Computed values

Mg7Ir2Au2 (P-1); r²SCAN; Bader partial charge averaged over Mg sites: 1.54 e; Bader partial charge averaged over Ir sites: -3.07 e; Bader partial charge averaged over Au sites: -2.32 e
Zr2NbPd (P4/mmm); r²SCAN; calculated Eg: 0.00 eV
orthorhombic CrAsO4 (Pnma); r²SCAN+U; Cr 3d PDOS per atom integrated over occupied states: 4.0; occupied Cr 3d band center relative to the valence band maximum: -2.38 eV; As 4s PDOS per atom integrated over occupied states: 0.5; occupied As 4s band center relative to the valence band maximum: -9.56 eV; As 4p PDOS per atom integrated over occupied states: 1.2; occupied As 4p band center relative to the valence band maximum: -5.72 eV
Y3Ni7As4 (C2/m); r²SCAN; intensity reflection coefficient at 450 nm: 45 %; intensity reflection coefficient at 550 nm: 46 %; intensity reflection coefficient at 633 nm: 47 %; intensity reflection coefficient at 650 nm: 47 %